According to CCSD(T)//ωB97X-D3(BJ), the reaction CF2BrCF2Br(g) + e⁻ → CF2BrCF2(g) + Br⁻(g) (parent molecule: 1,2-dibromotetrafluoroethane) (remark: not checked against measurements) has a 0 K thermochemical threshold energy of -0.40 eV. According to ωB97M-V//ωB97X-D3(BJ), the gas-phase dissociative electron attachment e⁻ + GaCl2(NC4H8) → GaCl(NC4H8)⁻ + Cl (ligand: pyrrolidino) (remark: not checked against measurements) has a 0 K thermochemical threshold energy of 1.93 eV. According to B2GP-PLYP-D3(BJ)//ωB97X-D3(BJ), the ionizing collision of an electron with a free MoOClI molecule producing MoOCl + I⁺ + 2e (remark: not checked against measurements; includes a large, rough spin-orbit shift) has a 0 K thermochemical threshold energy of 13.50 eV. According to B2GP-PLYP-D3(BJ)//ωB97X-D3(BJ), the gas-phase dissociative electron attachment e⁻ + MoMeF4 → MoF4 + CH3⁻ (remark: not checked against measurements) has a 0 K thermochemical threshold energy of 1.90 eV.